Simulation summary

optB88-vdW run on ordered WS₁.₂₅Se₀.₇₅ (Pm, #6), ordered Pm structure with 18% unlike-atom pairs (remark: doubtful: it includes the strain energy of another functional's geometry) finished: energy relative to the Pm order with 25% unlike pairs = 2.416 meV/atom